{"formula": "RuCoSi4", "sg": "P4/mmm, tetragonal", "xc": "SevenNet-0 (machine-learned potential)", "lowest zone-center optical phonon frequency (negative if imaginary) [cm^-1]": 98.70}
{"formula": "CuAu-ordered In0.5Ga0.5Sb", "sg": "P-4m2, tetragonal", "xc": "LDA", "lowest zone-center optical phonon frequency (negative if imaginary) [cm^-1]": 41.83}
{"formula": "Al2Ni", "sg": "P-3m1, trigonal", "xc": "MEAM (force field)", "lowest zone-center optical phonon frequency (negative if imaginary) [cm^-1]": 205.0}
{"formula": "ordered PtGe0.125Si0.875", "sg": "Pm, monoclinic", "xc": "PET-OMat-S (machine-learned potential)", "lowest zone-center optical phonon frequency (negative if imaginary) [cm^-1]": -33.57}
{"formula": "Hg2PbP2", "sg": "P-4m2", "xc": "PBE", "remark": "doubtful", "lowest zone-center optical phonon frequency (negative if imaginary) [cm^-1]": -37.91}
{"formula": "TiPbO2Se", "sg": "P4/mmm, tetragonal", "xc": "PBE", "lowest zone-center optical phonon frequency (negative if imaginary) [cm^-1]": -386.3}
{"formula": "Al2NP", "sg": "R3m, rhombohedral", "case": "+2.4% isotropic strain within the (0001) plane", "xc": "vdW-DF-cx", "lowest zone-center optical phonon frequency (negative if imaginary) [cm^-1]": 146.9}
{"formula": "tungsten telluride", "case": "nanosheet", "xc": "Stillinger-Weber (force field)", "lowest zone-center optical phonon frequency (negative if imaginary) [cm^-1]": 111.2}
{"formula": "wurtzite SiGe", "sg": "P63mc", "case": "-1% uniaxial strain along [1-100]", "xc": "LDA", "lowest zone-center optical phonon frequency (negative if imaginary) [cm^-1]": 71.13}
{"formula": "zirconium diselenide", "case": "nanosheet", "xc": "GFN1-xTB (tight binding)", "lowest zone-center optical phonon frequency (negative if imaginary) [cm^-1]": 113.8}
{"formula": "TaNbN2", "sg": "Imm2", "xc": "PET-OMAD-S (machine-learned potential)", "lowest zone-center optical phonon frequency (negative if imaginary) [cm^-1]": 215.6}
{"formula": "Ni4Co2FeMn", "sg": "Pmm2, orthorhombic", "xc": "MEAM (force field)", "lowest zone-center optical phonon frequency (negative if imaginary) [cm^-1]": 137.6}